DFT results

MS2 predicts that cubic ordered GaSb0.25As0.75 (space group P-43m, no. 215) has a V/N of 24.3 Å^3/atom.
DFT (LDA) gives MoReS4 (space group P-6m2) (at 6 GPa) a density of states N(E) averaged over approximately EF ± 0.2 eV of 0.438 states/eV per atom.
DFT (LDA) gives trigonal CoNiRuSi6 (space group P3m1, no. 156) (biaxially strained by +0.75% in the (0001) plane) a density of states N(E) averaged over approximately EF ± 0.2 eV of 0.338 states/eV per atom.
DFT-PBEsol gives tetragonal ordered NaCuSe0.5Te0.5 (space group P4mm, no. 99) a V/N of 20.3 Å^3/atom.
SevenNet-0 (machine-learned potential) predicts that trigonal CNTaV (space group P3m1, no. 156) has a ΔHf of -0.61 eV per atom.
DFT-PBE predicts that Co4B3 (space group C2/c) (+1% uniaxial strain along [001], other dimensions held) has a density of states N(E) averaged over approximately EF ± 0.4 eV of 0.953 states/eV per atom, a DOS spin polarization near EF of -25.58 %, a maximum local spin moment of 0.345 μ_B, an elastic strain energy of 0.863 meV per atom and a uniaxial stress (tension positive) of 3.358 GPa.
DFT-PBE gives FeCo2Ni2 (space group I4/mmm) a ΔHf of 0.01 eV per atom.
HSE03 predicts that cubic perovskite sodium antimonate has a calculated minimum direct band gap of 2.159 eV. When NaSbO3 (ilmenite, R-3) is measured, the band gap is 3.6 eV.
r²SCAN+D4 gives monoclinic ordered In0.5Ga0.5S0.5Se0.5 (space group Pm, no. 6) (+1.5% [100] uniaxial strain) a hole conductivity effective mass (directional harmonic mean) of 0.296 m0.
MACE-MPA-0 (machine-learned potential) gives tetragonal Al2C2Ca3Hf3 (space group P-4m2, no. 115) (+1% [110] uniaxial strain) a V/N of 20.4 Å^3/atom.
DFT-r2SCAN gives trigonal AsIn3NP (space group P3m1, no. 156) a compression modulus of 74 GPa.
PET-OMat-S (machine-learned potential) predicts that ThRu2Ga2 (space group I4/mmm) has a shear modulus (VRH average) of 29.02 GPa, a Hill-averaged Young's modulus of 81.33 GPa, a second-order elastic constant C11 of 181.8 GPa, a second-order elastic constant C12 of 138.1 GPa, a second-order elastic constant C13 of 95.44 GPa and a second-order elastic constant C33 of 213.1 GPa.
DFT-PBE gives cubic manganese disilicide (MnSi2) (space group Fm-3m, no. 225) a magnetic moment per atom of 0.58 μ_B/atom.
DFT (LDA) gives Sc2InN3 (space group P-3m1) a V/N of 11.4 Å^3/atom.
DFT-PBEsol gives Zr3NbO8 (space group Amm2) (remark: doubtful) a density of states N(E) averaged over approximately EF ± 0.4 eV of 0.302 states/eV per atom.
rigid-ion Morse (force field) gives rhombohedral O6Sc2SrTi (space group R3, no. 146) (remark: without LO-TO splitting) a highest-frequency Γ mode without LO–TO splitting of 806 1/cm.
rev-vdW-DF2 predicts that a sheet of SnGeSeTe (-1.6% uniaxial strain along a shortest lattice vector) has a transverse in-plane strain ε_trans of 1.638 %.
DFT-PBEsol predicts that monoclinic Hf2O8TiV (space group C2/m, no. 12) (biaxially strained by -0.8% in the (001) plane) has a V/N of 11.1 Å^3/atom.
DFT (LDA) predicts that MnFePtNi9 (space group Amm2) (remark: doubtful: it includes the strain energy of another functional's geometry) has a ΔHf of -0.02 eV per atom.
DFT-PBE predicts that rhombohedral N2TiW (space group R-3m, no. 166) (at a pressure of 6 GPa) has a density of states N(E) averaged over approximately EF ± 0.2 eV of 0.502 states/eV per atom and an average Fermi velocity of 6.235 10⁵ m/s.
GFN1-xTB (tight binding) gives monoclinic ordered Si0.5Sn0.5 (space group Cm, no. 8) a V/N of 26.8 Å^3/atom.
DFT-PBE gives β-WB (space group Cmcm) a density of states N(E) averaged over approximately EF ± 0.2 eV of 0.391 states/eV per atom and an average Fermi velocity of 6.724 10⁵ m/s.
DFT-PBE predicts that hexagonal BiFe3GaMn3 (space group P-6m2, no. 187) (-2% [0001] uniaxial strain) has a lattice parameter a of 5.464 Å, a cell length c of 4.154 Å, a ρ of 9.446 g/cm³, an average nearest-neighbor distance ⟨dNN⟩ of 2.523 Å, a minimum distance from Ga to its nearest neighbors of 2.673 Å and a largest Ga–ligand distance in the first coordination shell of 2.739 Å.
MS2 predicts that B2 CoHf (space group Pm-3m, no. 221) (at a pressure of 4 GPa) (remark: not the ground state; doubtful) has a maximum local spin moment of 1.237 μ_B.